According to r2SCAN+rVV10, C15H12N6O3Zn (P-1) has an electron effective mass at 3° from the c axis of 4.7 m0 and an electron effective mass along a direction 24° from [100] of 27 m0.
At the r2SCAN+rVV10 level, Cl6NaSrTl (P-31c) shows a conduction-band effective mass parallel to the ab plane of 1.5 m0 and a c-axis electron effective mass of 1.2 m0.
According to r2SCAN meta-GGA, RhP3O9 (Cc) has an electron effective mass m* along a direction tilted 4° from the reciprocal axis a* of 5.7 m0, a b-axis electron effective mass of 8.5 m0 and an electron effective mass at 4° from the c axis of 16 m0.
According to r2SCAN+rVV10, ClO3Re (P2_1/c) has an electron effective mass along a direction 9° from [100] of 3.5 m0, a b-axis electron effective mass of 5.9 m0 and an electron mass 9° off the ab-plane normal of 14 m0.
According to r2SCAN meta-GGA, CsMgPbRb (Ama2) has an electron mass parallel to the a-axis of 0.12 m0, a c-axis electron effective mass of 0.14 m0 and a b-axis electron effective mass of 0.16 m0.
According to r2SCAN+rVV10, BeCsSe3Y (Cmcm) has an electron mass parallel to the a-axis of 0.28 m0, a c-axis electron effective mass of 1.3 m0 and a b-axis electron effective mass of 1.4 m0.
At the r2SCAN+rVV10 level, AgCsS2Zn (Cmme) shows a c-axis electron effective mass of 0.46 m0, an electron mass parallel to the a-axis of 0.49 m0 and a b-axis electron effective mass of 0.52 m0.
According to r2SCAN+rVV10, C30H20Cl2 (P-1) has a conduction-band effective mass at 4° from [01−1] of 1.6 m0, an electron effective mass m* along a direction tilted 7° from the reciprocal axis a* of 6.2 m0 and a conduction-band effective mass at 6° from [011] of 26 m0.
At the r2SCAN meta-GGA level, Li3S6V2Zr (C2/m) shows a b-axis electron effective mass of 14 m0 and an electron effective mass along a direction 8° from [100] of 26 m0.
At the r2SCAN+rVV10 level, C26H34N2O4S4 (P-1) shows a conduction-band effective mass at 16° to the b direction of 0.93 m0 and an electron effective mass m* along a direction tilted 17° from the reciprocal axis a* of 2.8 m0.
According to r2SCAN+rVV10, F6I2Sb (P-1) has a conduction-band effective mass at 17° from [1−11] of 12 m0, a conduction-band effective mass at 20° from [110] of 20 m0 and a conduction-band effective mass at 11° from [1−1−1] of 32 m0.
At the r2SCAN+rVV10 level, C10H18N2S2 (C2/c) shows an electron mass 3° off the ab-plane normal of 1.9 m0, an electron effective mass along a direction 3° from [100] of 3.1 m0 and a b-axis electron effective mass of 3.5 m0.
At the r2SCAN meta-GGA level, BaCs2Np2O7 (I4/mmm) shows a conduction-band effective mass parallel to the ab plane of 4.5 m0.
At the r2SCAN+U+rVV10 level, Br2FMnTl (P4/mmm) shows a conduction-band effective mass parallel to the ab plane of 0.30 m0 and a c-axis electron effective mass of 0.21 m0.
At the r2SCAN meta-GGA level, As2CoIrZr2 (Pm) shows an electron mass parallel to the a-axis of 1.5 m0, a b-axis electron effective mass of 2.6 m0 and an electron effective mass perpendicular to the ab plane of 17 m0.
At the r2SCAN+U level, Rb3V(PO4)2 (P-3m1) shows a conduction-band effective mass parallel to the ab plane of 3.4 m0.